Calculated properties

formula  symmetry  case  theory  remark  result
W  Im-3m  kink in the step along [1-11] on the (110) surface, unreconstructed, from the vicinal (11 7 -2) surface with kinks 7.3 Å apart and terraces 8.7 Å wide, for the W atom with 11 neighbours within 3.28 Å  DFT (PBEsol)  -  atomic shift from the bulk-truncated position perpendicular to the vicinal plane (positive toward the vacuum) -0.01 Å; average relative bond-length change Δd/d_bulk -0.5 %; centre of gravity of the occupied d states referenced to the Fermi energy -2.40 eV
hexagonal Co  P63/mmc  surface step with line direction [0001] on the (10-10) plane, (6-1-50) vicinal slab, no reconstruction, step height 1 layer, terrace width 13.5 Å, short first interlayer spacing on the terrace, second-lowest-energy step-edge termination (PBEsol), minimum coordination number 5 at Co, mean for Co sites of coordination number 8 within 2.92 Å  DFT (PBEsol)  -  atomic shift from the bulk-truncated position perpendicular to the vicinal plane (positive toward the vacuum) -0.08 Å; average relative bond-length change Δd/d_bulk -1.2 %; centre of gravity of the occupied d states referenced to the Fermi energy -2.06 eV; site-resolved magnetic moment 1.77 Bohr magnetons
hexagonal Y  P63/mmc  (01-12)-oriented surface, 17.0 Å thick slab, relaxed (1×1) surface, cleaved between atomic layers 1.42 Å apart, Y atom 0.55 Å below the topmost atom  r2SCAN meta-GGA  a lower, probably false magnetic state was set aside  atomic displacement along the outward surface normal from the bulk-truncated position -0.02 Å; lateral atomic relaxation from the bulk-truncated position 0.01 Å; d_min(Y-Y) 3.492 Å
cubic ZrN  Fm-3m  (110)-oriented surface, N site 1.51 Å under the highest surface atom, optimized 1×1 slab, 16.2 Å thick, cut between layers with spacing d = 1.62 Å, Zr + N termination at both top and bottom  r2SCAN meta-GGA  r2SCAN probably overstates the clean faces' magnetism  atomic displacement along the outward surface normal from the bulk-truncated position 0.06 Å; lateral atomic relaxation from the bulk-truncated position 0.00 Å; Bader effective charge Q -1.95 e; shortest N-Zr interatomic distance 2.214 Å; site-resolved magnetic moment 0.00 Bohr magnetons
tetragonal ZrAl3  I4/mmm  (101)-oriented surface, D023 structure, 15.6 Å slab, relaxed in the 1×1 cell, cut between atomic planes 0.49 Å apart, with Al outermost on both sides, on one of the slab's two faces, for the outermost Al atom  r2SCAN meta-GGA  -  outward displacement relative to the bulk-terminated position, lower of 2 distinct values -0.12 Å; outward relaxation from the bulk-terminated position, larger of 2 distinct values 0.04 Å; Δr∥ from the bulk site, lowest of 2 distinct values 0.24 Å; in-plane displacement from the bulk position, larger of its 2 distinct values 0.71 Å; net Bader charge, the lower of its 2 different values -0.43 e; Bader charge (higher of 2 distinct values) -0.13 e
cubic Ni  Fm-3m  loosely packed step along the [11-2] direction on the (111) facet, vicinal (465), 12.2 Å terraces, step height 1 ML, no reconstruction, Ni site with CN = 10 for r_cut = 2.94 Å  DFT (PBEsol)  -  atomic shift from the bulk-truncated position perpendicular to the vicinal plane (positive toward the vacuum) 0.04 Å; average relative bond-length change Δd/d_bulk -0.1 %; centre of gravity of the occupied d states referenced to the Fermi energy -1.90 eV; site-resolved magnetic moment 0.66 Bohr magnetons
tetragonal CuAl2  I4/mcm  (110)-oriented surface, C16 structure, 16.9 Å slab, relaxed in the 1×1 cell, cut between atomic planes 1.35 Å apart, with 1 Al per cell outermost on one side and 2 Al per cell on the other, on the side cut with 2 Al per cell outermost, for the outermost Al atom  r2SCAN meta-GGA  -  atomic displacement along the outward surface normal from the bulk-truncated position -0.04 Å; lateral atomic relaxation from the bulk-truncated position 0.01 Å; Bader effective charge Q 0.40 e; shortest Al-Cu interatomic distance 2.561 Å
TiC  Fm-3m  (211) surface, 15.9 Å slab, relaxed in the 1×1 cell, a cut that shares one atomic plane's atoms between the two sides, with C outermost on one side and Ti on the other, on the side cut with C outermost, for the Ti atom 0.73 Å below the outermost atom  r2SCAN meta-GGA  may depend on the slab's thickness; r2SCAN probably overstates the clean faces' magnetism; the clean faces are a reconstruction, which may need heat to form  atomic displacement along the outward surface normal from the bulk-truncated position -0.16 Å; lateral atomic relaxation from the bulk-truncated position 0.11 Å; Bader effective charge Q 1.65 e; shortest Ti-C interatomic distance 2.031 Å; site-resolved magnetic moment 0.00 Bohr magnetons
cubic RuAl  Pm-3m  step kink (step edge ∥ [1-11]) on the (110) surface, no reconstruction, vicinal (6 5 -2) cell with kinks every 8.6 Å along the step and 8.0 Å terraces, kink holding 0.5 more Al atoms than bulk plus terraces, mean over Al with coordination number 10 at a 3.09 Å cutoff  DFT (PBEsol)  -  atomic shift from the bulk-truncated position perpendicular to the vicinal plane (positive toward the vacuum) -0.02 Å; average relative bond-length change Δd/d_bulk -0.6 %
NiSi2  -  open step along [11-2] on the (111) surface, fluorite structure, unreconstructed, terrace ending in a whole Si-Ni-Si layer, one layer high, from the vicinal (375) surface with terraces 9.5 Å wide, lowest-energy edge termination in PBEsol at midway chemical potentials, whose least coordinated atom is Si with 5 neighbours, with 1 more Si atom per period than the crystal and its terraces would have, for the Si atom with 7 neighbours within 2.80 Å  DFT (PBEsol)  -  atomic shift from the bulk-truncated position perpendicular to the vicinal plane (positive toward the vacuum) 0.00 Å; average relative bond-length change Δd/d_bulk -0.5 %
hexagonal MoSi2  P6222  (10-11)-oriented surface, C40 structure, 17.0 Å slab, relaxed in the 1×1 cell, a cut that shares one atomic plane's atoms between the two sides, with Si outermost on both sides, for the Mo atom 1.61 Å below the outermost atom  r2SCAN meta-GGA  r2SCAN probably overstates the clean faces' magnetism; treated as a metal, though r2SCAN gives it a small gap  atomic displacement along the outward surface normal from the bulk-truncated position -0.02 Å; lateral atomic relaxation from the bulk-truncated position 0.07 Å; Bader effective charge Q 0.23 e; shortest Mo-Si interatomic distance 2.517 Å
cubic TiN  Fm-3m  open step (edge ∥ [11-2]) on the (111) surface (N termination), one-layer unreconstructed step of the (7 11 9) vicinal (terraces 13.4 Å), PBEsol second-ranked edge termination at midway chemical potentials, lowest-coordinated N has 2 neighbours, stoichiometric, for the 5-fold N atom, 2.53 Å neighbour cutoff  DFT (PBEsol)  -  atomic shift from the bulk-truncated position perpendicular to the vicinal plane (positive toward the vacuum) -0.19 Å; average relative bond-length change Δd/d_bulk 0.4 %
cubic NiGa  Pm-3m  (110)-oriented surface, 16.3 Å slab model cleaved across an interlayer gap of 2.03 Å, relaxed with (1×1) periodicity, each face ending in Ni and Ga, Ni atom 0.25 Å deeper than the atom nearest the vacuum  r2SCAN meta-GGA  -  atomic displacement along the outward surface normal from the bulk-truncated position -0.10 Å; lateral atomic relaxation from the bulk-truncated position 0.00 Å; Bader effective charge Q -0.29 e; shortest Ni-Ga interatomic distance 2.401 Å
tetragonal CuAu  P4/mmm  (100)-oriented surface, L1_0 structure, 16.1 Å slab, relaxed in the 1×1 cell, cleaved between planes 2.01 Å apart, mixed Cu/Au termination on both sides, outermost Au atom  r2SCAN meta-GGA  -  atomic displacement along the outward surface normal from the bulk-truncated position -0.01 Å; lateral atomic relaxation from the bulk-truncated position 0.00 Å; Bader effective charge Q -0.37 e; shortest Au-Cu interatomic distance 2.677 Å
cubic CuBe  Pm-3m  (111)-oriented surface, relaxed 1×1 slab with Cu and Be terminations, thickness 15.4 Å, interlayer spacing at the cut 0.77 Å, Cu-terminated side, Be at a depth of 0.66 Å from the outermost atom  r2SCAN meta-GGA  -  atomic displacement along the outward surface normal from the bulk-truncated position -0.08 Å; lateral atomic relaxation from the bulk-truncated position 0.00 Å; Bader effective charge Q 1.39 e; shortest Be-Cu interatomic distance 2.26 Å
cubic Ta  Im-3m  step kink (step edge ∥ [001]) on the (110) surface, non-reconstructed (14 7 -1) vicinal slab, 11.5 Å kink separation, 7.0 Å terrace width, mean for 8-coordinate tantalum atoms counting bonds up to 3.41 Å  DFT (PBEsol)  -  atomic shift from the bulk-truncated position perpendicular to the vicinal plane (positive toward the vacuum) -0.28 Å; average relative bond-length change Δd/d_bulk -3.8 %; centre of gravity of the occupied d states referenced to the Fermi energy -1.58 eV